Computed values

| Compound | Space group | Case | Theory | Remark | Result |
|---|---|---|---|---|---|
| GaN | - | Ca_Ga–B_Ga, charge 0, spin 1/2, about Cs symmetry, nucleus: Ga with 4 N at 1.93 to 1.96 Å, 1.96 Å from the atom with the most spin | HSE06 | - | e²qQ/h for ⁶⁹Ga 12.5 MHz; EFG asymmetry (V_xx − V_yy)/V_zz 0.03; net unpaired spin inside the atomic Voronoi polyhedron -0.003 electrons; atomic s spin population ρ_s (PAW sphere) -0.005 electrons; spin-up minus spin-down p occupation in the atom's PAW sphere -0.011 electrons; integrated d spin density inside the atomic PAW sphere 0.010 electrons |
| dissociation of Rh(acac)3* into Rh(acac)2* and acac* on Rh(211) with 5.6 preadsorbed O atoms per nm² | - | 1.78 nm² cell, acac: acetylacetonate | optB88-vdW//rev-vdW-DF2 | the same calculation in rev-vdW-DF2 missed its lab check on clean surfaces' barriers; DFT didn't follow the whole path; the clean surface's value is doubtful; it binds differently on the clean surface | ΔE_TS relative to the clean surface (gas-phase reference for both) 1.12 eV |
| cleavage of the Ga–O bond by H2SO4 in water for the Ga(OH)2(H2O)-OGa(OH)2(H2O) cluster model of Ga2O3 | - | explicit solvation by 3 further H2O, 1 mol/L etchant with its constituents already together, a pathway other than the lowest identified, initiated by coordination of the new group to the metal | r²SCAN-D4/SMD//B3LYP-D4 | this method missed its lab check; the metal has fewer neighbors than in many solids, so may react far more easily than its film; the metal may hold too few waters; ωB97M-V's barriers on metals are below measured ones; forms with a further bridge, which can be much lower, were left out | maximum Gibbs energy rise from the reactants or any minimum to a later transition state at 25 °C 55.3 kJ/mol |
| second transition state in the aqueous oxidation of the Si-H bond of SiH(GeH3)(OH)-H (a cluster model of SiGe) by H2O2 | - | 3 further explicit waters, etchant at 1 mol/L, multistep oxidation; at this point: H-O forms, Si-H breaks, O-O breaks and H transfer | ωB97M-V/SMD//B3LYP-D4 | - | Si–H(leaving group) Wiberg bond index 0.58; IAO charge on the central Si atom 1.03 e; net atomic charge of the leaving H from IAO population analysis -0.20 e |
| GaAs | - | Os_Ga, lowest-energy configuration for each charge state | DD-r²SCAN | - | lowest eigenvalue of the elastic dipole tensor in charge state 0 (positive for lattice expansion) -3.1 eV; second-largest principal component of the elastic dipole tensor for charge state 0 (positive if the defect expands the lattice) -2.9 eV; largest principal value of the elastic dipole tensor in charge state 0 (positive for lattice expansion) 2.9 eV |
| bare Ta(110) | - | ordered monolayer of the phosphonic acid C6H6F9O3P (R-PO(OH)2 → RPO3H* + ½ H2, R = 1H,1H,2H,2H-perfluorohexyl), 3.26 molecules per nm², 1 per cell | optB88-vdW on rev-vdW-DF2 geometries | this kind of calculation missed its lab check; such changes were mostly too negative; noisy by about 0.05 eV | coating-induced work function change -2.20 eV |
| Pd | Fm-3m | interstitial I, most stable site, I next to 10 Pd, host Pd displaced off the lattice sites, I taken from HI with release of H2 | r²SCAN | not checked against measurements; run without spin, though r2SCAN would give the crystal moments; the small cell strains the interstitial, raising its energy | solution energy E_sol excluding zero-point energy 4.24 eV; ZPE-corrected solution energy 4.27 eV |
| gaseous WCl6 | - | name: tungsten hexachloride | binary-encounter-Bethe (BEB) theory on G0W0 levels//ωB97X-D3(BJ) | not checked against measurements | total electron-impact ionization cross section at 100 eV 24.2 Å²; total electron-impact ionization cross section at 200 eV 18.7 Å²; total electron-impact ionization cross section at 500 eV 10.7 Å²; total electron-impact ionization cross section at 1000 eV 6.41 Å² |
| β-Si3N4 | P63/m | vanadium (V, which isn't a vacancy) on Si's site, charge 0, spin 1/2, about Cs symmetry, nucleus: N with 2 Si at 1.71 to 1.72 Å and 1 V at 1.84 Å, 1.84 Å from the atom with the most spin, mean of 3 alike | HSE06 | - | spin-up minus spin-down p occupation in the atom's PAW sphere -0.021 electrons |
| F_i in amorphous InGaZnO4 generated with a cooling rate of 3 K/ps | - | mean across sites | HSE06 | a learned potential made the glass; not checked against measurements; a lower hop is often missed; one hop doesn't show how mobile it is | lowest single-hop migration barrier of F, charge -1 0.98 eV |
| the aqueous cleavage of the Si-O bond of Si(OH)3-OPO(OH)2 (a cluster model of phosphosilicate glass) by HF with H3PO4 | - | 3 further explicit waters, etchant at 1 mol/L, its parts already together, associative path | B3LYP-D4/C-PCM | this method missed its lab check | Gibbs free energy rise ΔG (25 °C, between the two barrier-defining points of ωB97M-V) 43.4 kJ/mol |
| Cu | Fm-3m | cleavage through a sheet of Bi on Cu sites in the (111) plane, 6.03 Bi per nm² or 1 per 3 primitive cells of the plane, neutral cell, cut between atomic planes 2.06 Å apart | r²SCAN | this method missed its lab check; the guests by themselves already part the crystal | change in relaxed work of separation per Bi atom (bulk-to-surface segregation energy, negative if embrittling) -2.22 eV; relaxed (W_sep − W_sep,pure)/W_sep,pure -68.0 % |
| interfacial S in the Mo(110)/N-TaN(0001) coincidence interface (N-terminated TaN, WC structure type) | - | 1 solute per 1.05 nm², 15:14 surface unit cell match, twist angle 0.4°, TaN strain 1.4% and -0.7% | RPBE | not checked against measurements; an idealized interface, with no sites tried inside the TaN | solute segregation energy to the lowest-energy site from a substitutional site in bulk Mo (negative if bound) -0.86 eV |
| polar orthorhombic (Pca21) HfO2 with Sr on 6.25% of the cation sites and W on 6.25% of the cation sites | - | stress-free, one quasi-random Hf28Sr2W2O64 cell, single domain, axis 1 the long one and 3 along the polarization as counted from fluorite | LDA | not checked against measurements | elastic stiffness C11 380 GPa; elastic stiffness C22 388 GPa; elastic stiffness C33 369 GPa; elastic stiffness C23 136 GPa; elastic stiffness C13 126 GPa; elastic stiffness C12 156 GPa |
| bare m-HfO2(001) surface | - | C atom (bonded to 2 O, and to O and Hf of the surface) of intact adsorbed CO2, surface coverage 0.95 nm⁻² | r²SCAN on r²SCAN+rVV10 geometries | the surface is metastable, as it has a lower form | initial-state Bader charge of C (no core hole) 2.29 e |
| SiH(CH3)3* → SiH(CH3)2* + CH3* on Ir(111) precovered with 7.8 Si atoms/nm² | - | periodic surface cell of 1.03 square nanometres | rev-vdW-DF2 | this method missed its lab check on clean surfaces' barriers | transition-state energy relative to the adsorbed reactant 1.24 eV; saddle-point energy with respect to the gaseous reactant 0.84 eV; ΔE_TS relative to the clean surface (gas-phase reference for both) 0.29 eV |